{"formula": "monoclinic SrLaO2(O2)", "sg": "Cm, no. 8", "xc": "r²SCAN", "formation energy [eV per atom]": -2.53}
{"formula": "rhombohedral SrAl", "sg": "R-3m, no. 166", "xc": "r2SCAN+rVV10", "formation energy [eV per atom]": -0.23}
{"formula": "Co2MnGe0.75Ga0.25", "sg": "Fm-3m, no. 225", "case": "random substitutional alloy", "xc": "r²SCAN", "formation energy [eV per atom]": -0.27}
{"formula": "ReCl3", "sg": "R-3m", "experimental value": "formation enthalpy -264 kJ/mol (298 K)", "xc": "r2SCAN+rVV10", "formation energy [eV per atom]": -0.92}
{"formula": "GeSb2Te4", "sg": "R3m", "experimental value": "GeSb2Te4 (layered tetradymite-like, R-3m): formation enthalpy -79.14 kJ/mol (298 K, silver-saturated, extrapolated from 455-505 K, EMF of galvanic cells)", "xc": "r2SCAN+rVV10", "formation energy [eV per atom]": -0.10}
{"formula": "mullite-type Bi2Al4O9", "xc": "r²SCAN", "formation energy [eV per atom]": -2.66}
{"formula": "trigonal Ag5Pb2O6", "sg": "P-31m, no. 162", "xc": "r²SCAN", "formation energy [eV per atom]": -0.57}
{"formula": "cubic La2O3", "sg": "Ia-3", "experimental value": "La2O3 (A-type, P-3m1): formation enthalpy -1793.7 kJ/mol (298 K)", "xc": "r²SCAN", "formation energy [eV per atom]": -3.68}